DFT-r2SCAN predicts that a (100)-oriented surface of tetragonal intermetallic LaGaAl3 (I4mm) (10.6 Å film) has a mean nearest-neighbour (NN) spacing of 2.728 Å, a film thickness measured between the outermost atomic centers of 8.913 Å and a closest atom–atom distance of 2.519 Å.